Calculated properties

At the r2SCAN level, CaAl2SiO6 in P2_1/c shows a magnetic moment of 0.0 μB/atom. At the r2SCAN level, LaReC2 in Cmcm shows a magnetic moment of 0.0 μB/atom. According to PBE, Sr2Nb5O9 in P4/mmm has a magnetic moment of 0.0 μB/atom. At the r2SCAN level, BaTi(PO4)2 in C2/m shows a magnetic moment of 0.0 μB/atom. At the r2SCAN+U+rVV10 level, La2NiReO6 in R-3 (remark: the magnetic order is undecided) shows a magnetic moment of 0.1 μB/atom. According to r2SCAN, Nb5Ge3 in P6_3/mcm has a magnetic moment of 0.0 μB/atom. According to PBE, LaPd2Al3 in P6/mmm has a magnetic moment of 0.0 μB/atom. According to r2SCAN, PdCuSn in Pnma has a magnetic moment of 0.0 μB/atom. According to r2SCAN, K3Bi2(PO4)3 in P63/m has a magnetic moment of 0.0 μB/atom. At the r2SCAN level, LiNi2Si2 in Pbcm shows a magnetic moment of 0.0 μB/atom. According to r2SCAN, Ti3NiBe3Al2 in P-62m has a magnetic moment of 0.0 μB/atom. At the r2SCAN level, Sr2Bi in I4/mmm shows a magnetic moment of 0.0 μB/atom. According to r2SCAN, Y4NiAs in P2_1/m has a magnetic moment of 0.2 μB/atom. At the r2SCAN level, calcium magnesium tungstate in P2_1/c shows a magnetic moment of 0.0 μB/atom. According to PBE, Ga2(HPO3)3·H2O in P1 has a magnetic moment of 0.0 μB/atom. According to r2SCAN+U+rVV10, K3Na2Mn5O10 in P2_1/m has a magnetic moment of 0.0 μB/atom. At the r2SCAN+U level, NiMnSb2O8 in Imm2 shows a magnetic moment of 0.4 μB/atom. According to r2SCAN, NbMnAs in Pnma has a magnetic moment of 0.0 μB/atom. According to r2SCAN+U+rVV10, Co2Cl5 in C2/m (remark: the magnetic order is undecided) has a magnetic moment of 0.0 μB/atom. According to r2SCAN+rVV10, ReS2Br8 in C2/m has a magnetic moment of 0.0 μB/atom. At the r2SCAN level, La2HgCd2As4 in P3m1 shows a magnetic moment of 0.0 μB/atom. According to HSE06, Al4GeO8 in C2/m has a magnetic moment of 0.0 μB/atom. At the r2SCAN+U level, Sr4Fe2Ga2O11 in Fmmm (remark: the magnetic order is undecided) shows a magnetic moment of 0.4 μB/atom. At the r2SCAN+rVV10 level, Sr3La2I12 in P6/m shows a magnetic moment of 0.0 μB/atom. According to r2SCAN, K3Cu3As2 in R-3m has a magnetic moment of 0.0 μB/atom. At the PBE level, MgNb2B5 in Cmcm shows a magnetic moment of 0.0 μB/atom. At the PBE level, rubidium dititanate in C2/m shows a magnetic moment of 0.0 μB/atom. At the r2SCAN+rVV10 level, NaNi2S2 in Amm2 shows a magnetic moment of 0.0 μB/atom. At the r2SCAN level, K2Cd2Te3 in Imm2 shows a magnetic moment of 0.0 μB/atom. At the r2SCAN+U level, iron orthovanadate in I-4 shows a magnetic moment of 0.0 μB/atom. According to r2SCAN, ZrTiGe in I4/mmm has a magnetic moment of 0.0 μB/atom. According to r2SCAN+rVV10, CaCu3O4 in Cmmm has a magnetic moment of 0.0 μB/atom.